| Crystal | Symmetry | Case | Theory | Result |
|---|---|---|---|---|
| Ni<sub>3</sub>S<sub>2</sub> (nickel subsulfide) | R32 | (0001) slab, 4.7 Å slab | r2SCAN | work function Φ 5.38 eV |
| Hf<sub>2</sub>NbZr<sub>3</sub>C<sub>3</sub>N<sub>3</sub> | P31m | - | PBE | density 9.094 g/cm³; mean nearest-neighbour distance 2.266 angstrom; lattice parameter a 5.538 angstrom; unit-cell edge length c 5.511 angstrom; mean Hf–neighbor distance (6 nearest neighbors) 2.298 angstrom; mean Nb–neighbor distance (6 nearest neighbors) 2.267 angstrom |
| In<sub>5</sub>P<sub>4</sub>Sb(11-20) slab | R3m | 8.5 Å slab | vdW-DF-cx | calculated minimum direct band gap 1.198 eV |
| ZrPtSn(110) slab | F-43m | 9.1 Å slab | r2SCAN | surface formation energy 1.89 J m-2 |